DFT results

Calculations on monoclinic Rb$_2$HfSe$_3$ (C2/c, No. 15) with GLLB-SC yield a calculated E$_g$ (GLLB-SC) of 2.86 eV.